First-principles data

PET-OMat-S (machine-learned potential) run on tetragonal Ga2InP2As (space group I-4m2, No. 119), +3.6% biaxial strain in (001), no Poisson relaxation finished: total energy per atom referenced to zero strain = 25.05 meV per atom, mean in-plane stress (negative in compression) = 4.372 GPa